We ran GLLB-SC on ZnCaBaP₂ (Cmc2₁) and found that its directional harmonic mean hole mass ⟨1/mh*⟩⁻¹ is 0.393 mₑ.

When La3Cu3Bi4 (I-43d) is calculated with EV93 (remark: doubtful: the gap is so narrow that the bands may be inverted), the directional harmonic mean hole mass ⟨1/mh*⟩⁻¹ is 0.446 mₑ.

When TiBaS₄ (C2/c) (under biaxial strain of -1% in the (100) plane) is calculated with WC (remark: doubtful), the directional harmonic mean hole mass ⟨1/mh*⟩⁻¹ is 1.029 mₑ.

When Sr₅N₂Se₂ (C2/m) (at a pressure of 4 GPa) is calculated with DFT (LDA), the directional harmonic mean hole mass ⟨1/mh*⟩⁻¹ is 1.142 mₑ.

When ordered AlP₀.₅As₀.₅ (Pmn2₁) (uniaxial [010] strain of -1.2%) is calculated with PBEsol+D3(BJ), the directional harmonic mean hole mass ⟨1/mh*⟩⁻¹ is 0.375 mₑ.

We ran GLLB-SC on Hf₃Si₃N₈ (C2) (remark: doubtful) and found that its directional harmonic mean hole mass ⟨1/mh*⟩⁻¹ is 3.791 mₑ.

When Ag4SiGeS6 (P1) (+1% uniaxial strain along [100]) is calculated with DFT-r2SCAN (remark: doubtful), the directional harmonic mean hole mass ⟨1/mh*⟩⁻¹ is 0.775 mₑ.

We ran DFT (LDA) on C₈H₆N₂S₆ (P2₁/c) (at a pressure of 0.5 GPa) and found that its directional harmonic mean hole mass ⟨1/mh*⟩⁻¹ is 1.029 mₑ.

We ran rev-vdW-DF2 on Al₂Si₄S₁₁ (P1̄) and found that its directional harmonic mean hole mass ⟨1/mh*⟩⁻¹ is 1.784 mₑ.

When Al₂MgSiO₆ (R3̄) is calculated with TASK, the directional harmonic mean hole mass ⟨1/mh*⟩⁻¹ is 1.901 mₑ.

We ran r2SCAN+D3(BJ) on gamma-glycine (C₂H₅NO₂) (P3₁) (at a pressure of 2 GPa) (remark: doubtful) and found that its directional harmonic mean hole mass ⟨1/mh*⟩⁻¹ is 4.392 mₑ.

When AsOF (P2₁) (under biaxial strain of +1% in the (010) plane) is calculated with PBEsol+D3(BJ), the directional harmonic mean hole mass ⟨1/mh*⟩⁻¹ is 1.904 mₑ.

We ran rev-vdW-DF2 on Se (C2/c) (under biaxial strain of +0.5% in the (001) plane) and found that its directional harmonic mean hole mass ⟨1/mh*⟩⁻¹ is 0.939 mₑ, its elastic strain energy is 0.088 meV atom⁻¹ and its mean in-plane stress (negative in compression) is 0.153 GPa. In the lab, unstrained Se (trigonal, P3121) shows a hole mass of 1.4 m_e (density-of-states).

When Nb₂Ca₃O₈ (R3̄m) is calculated with DFT-PBEsol (remark: doubtful), the directional harmonic mean hole mass ⟨1/mh*⟩⁻¹ is 1.847 mₑ.

We ran DFT-r2SCAN on Mg₆S₂SeTe₃ (P3m1) and found that its directional harmonic mean hole mass ⟨1/mh*⟩⁻¹ is 0.556 mₑ.

When C₆H₄Br₂S (P2₁/c) is calculated with r2SCAN+D3(BJ), the directional harmonic mean hole mass ⟨1/mh*⟩⁻¹ is 2.412 mₑ.

We ran DFT-PBEsol on Li2SiF6 (P321) (on the lattice of Li2GeF6) (remark: doubtful: two programs disagree under PBEsol) and found that its directional harmonic mean hole mass ⟨1/mh*⟩⁻¹ is 5.318 mₑ.

When Li2Ba2AsBi (P-6m2) (on the lattice of Li2Ba2SbBi) is calculated with mBJ, the directional harmonic mean hole mass ⟨1/mh*⟩⁻¹ is 0.320 mₑ.

When Cs2PdS2 (Immm) (on the lattice of Cs2PdSe2) is calculated with DFT-r2SCAN (remark: doubtful), the directional harmonic mean hole mass ⟨1/mh*⟩⁻¹ is 1.595 mₑ.

When C₂₆H₈F₄N₄S₂ (P2₁/c) is calculated with DFT-r2SCAN (remark: doubtful: the result may have an error that comes from the set-up or the analysis), the directional harmonic mean hole mass ⟨1/mh*⟩⁻¹ is 4.436 mₑ.

We ran DFT-PBEsol on Cd2GeSiN4 (I-42m) (+3% biaxial strain in the (001) plane) and found that its directional harmonic mean hole mass ⟨1/mh*⟩⁻¹ is 1.602 mₑ, its elastic strain energy is 15.77 meV atom⁻¹ and its mean in-plane stress (negative in compression) is 6.849 GPa.

When C₆H₁₂ (P2₁/c) (at a pressure of 3 GPa) is calculated with rVV10 (remark: doubtful), the directional harmonic mean hole mass ⟨1/mh*⟩⁻¹ is 2.005 mₑ.

We ran DFT-r2SCAN on chalcopyrite AlCuSe₂ (I4̄2d) (uniaxial [001] strain of -0.5%) and found that its directional harmonic mean hole mass ⟨1/mh*⟩⁻¹ is 0.490 mₑ, its elastic strain energy is 0.102 meV atom⁻¹ and its applied uniaxial stress (σ > 0 for tension) is -0.272 GPa.

When GaSCl (Amm2) (+0.75% biaxial strain in the (001) plane) is calculated with SCAN+rVV10, the directional harmonic mean hole mass ⟨1/mh*⟩⁻¹ is 1.594 mₑ, the elastic strain energy is 0.544 meV atom⁻¹ and the mean in-plane stress (negative in compression) is 0.449 GPa.